r2SCAN gives a sulfur atom occupying a nitrogen lattice site in H4FeNBr3 in P63, #173 (substituted fraction x = 1/4) a net spin moment of the cell of 15 μB and a largest spin moment on one atom of 3.618 μB.
HSE06 gives a chlorine atom occupying a selenium lattice site in VSnS3Se in Ima2, #46 (with 25% chlorine) a net spin moment of the cell of 5 μB and a largest spin moment on one atom of 1.757 μB.
r2SCAN predicts that a sodium atom occupying an aluminum lattice site (1-fold site) in rhombohedral Al4C3 (with 2.78% sodium) (remark: doubtful: the moment doesn't fit the electron count, so bands are partly filled on this k-mesh) has a net spin moment of the cell of 1.777 μB and a largest spin moment on one atom of 0.464 μB.
PBEsol predicts that a titanium atom occupying a copper lattice site in chalcopyrite CuInS2 (with 10% titanium) (remark: doubtful: the moment doesn't fit the electron count, so bands are partly filled on this k-mesh) has a net spin moment of the cell of 2.037 μB and a largest spin moment on one atom of 1.182 μB.
r²SCAN+rVV10 gives a phosphorus atom occupying an oxygen lattice site in LiH2OCl in Pmma, #51 (substituted fraction x = 1/8) a net spin moment of the cell of 1 μB and a largest spin moment on one atom of 0.124 μB.
PBEsol gives a neutral phosphorus monovacancy (next to 2 Al and 2 Ga) in GaAl2P2As in Cm, #8 (supercell size: 36 atoms) (remark: doubtful) a net spin moment of the cell of 0.092 μB and a largest spin moment on one atom of 0.009 μB.
r²SCAN+D3(BJ)-ATM gives a chlorine atom occupying a sulfur lattice site (site 2 of 10) in copper zinc indium sulfide (CuZn3InS5) in P1, #1 (with 5% chlorine) a net spin moment of the cell of 1 μB and a largest spin moment on one atom of 0.237 μB.
r2SCAN predicts that Mn substituting for Te in TeO2 in P212121 (1 in 8) has a net spin moment of the cell of 3 μB and a largest spin moment on one atom of 2.669 μB.